Computed values

GFN1-xTB (tight binding) predicts that Bi₆Te₅Se (P3m1) (+1% strain applied along the [11̄00] axis) has an average volume per atom of 30.1 Å3/atom.
PBE+U gives Eu₂GeP₂ (Ibam) an average volume per atom of 25.7 Å3/atom.
DFT (PBEsol) gives CoNi₂Si₆ (P3̄m1) (+2.4% strain applied along the [0001] axis) an average volume per atom of 12.9 Å3/atom.
MACE-MPA-0 (machine-learned potential) gives Pb₂HfNbO₆ (Fm3̄m) an average volume per atom of 14.1 Å3/atom.
DFT-LDA gives Na₃SbAs₂Cl₂ (Fmm2) (under 6 GPa pressure) an average volume per atom of 19.6 Å3/atom.
DFT (PBEsol) gives NdRh3C (Pm-3m) (+1.5% biaxial strain in the (001) plane) an average volume per atom of 14.7 Å3/atom.
GFN1-xTB (tight binding) predicts that SnSi₁₁ (P3m1) has an average volume per atom of 22.7 Å3/atom.
PET-OMat-S (machine-learned potential) gives ordered Mg₀.₅Cd₀.₅Te (P3m1) an average volume per atom of 35.4 Å3/atom.